DFT results

When a tellurium substitutional on oxygen (TeO) in α-Al₂O₃ (N↑ − N↓ equivalent to 1 μB at q = -1 and 0 μB at q = -2) is calculated with r2SCAN (remark: one charge is never the lowest (negative U); such values missed their lab check), the relaxation energy (charge -1, from the geometry of charge -2) is 1.81 eV, the Huang Rhys factor (charge -1, from the geometry of charge -2) is 28, the effective phonon energy (charge -1, along the -1/-2 configuration coordinate) is 59 meV, the effective phonon energy (charge -2, along the -1/-2 configuration coordinate) is 62 meV and the emission width at 0 K (hole capture at charge -2) is 0.86 eV.